Within RPBE, the (V_Ti + Cᵢ) complex in TiAl₂ [Cmmm, #65] (with the a axis shorter than b) (remark: not checked against measurements) is found to have a ΔEf relative to the most stable C site (Al-rich limit set by E_f = 0 for a native defect) of 0.44 eV, a ΔEf relative to the most stable C site (Ti-rich limit set by E_f = 0 for a native defect) of 1.84 eV and a formation energy above that of the most favorable C site, for chemical potentials at the middle of their allowed range of 1.14 eV.
The rearranged defect that started as C on the Ca site in CaAl₄ [I4/mmm, #139] was studied in RPBE (remark: not checked against measurements; a host atom left its site as it relaxed; may depend on the cell's size), where its ΔEf relative to the most stable C site (Al-rich limit set by E_f = 0 for a native defect) equals 0.11 eV, its ΔEf relative to the most stable C site (Ca-rich limit set by E_f = 0 for a native defect) equals 2.98 eV and its formation energy above that of the most favorable C site, for chemical potentials at the middle of their allowed range equals 1.39 eV.